Computed values

gas-phase reaction HfI3 → HfI2 + I by CCSD(T)//PBE0-D3(BJ) (remark: not checked against measurements) => bond dissociation enthalpy at 298 K 346.7 kJ/mol
gas-phase ion-pair formation e⁻ + SiMe2(OH)2 → SiMe(OH)2⁺ + CH3⁻ + e⁻ by r2SCAN-D4//ωB97X-D3(BJ) (remark: not checked against measurements) => thermochemical threshold energy at 0 K 10.29 eV